Computed values

| Formula | System | Theory | Shortest nonbonded distance from adsorbate N to surface Br [Å] | Largest change in Si-H bond length on adsorption [Å] |
|---|---|---|---|---|
| SiH3(NMe2) adsorbed on Si(100)-(2×1), with one Br on each dimer atom | coverage 0.85 per nm², intact | r2SCAN+rVV10 | 3.08 | 0.011 |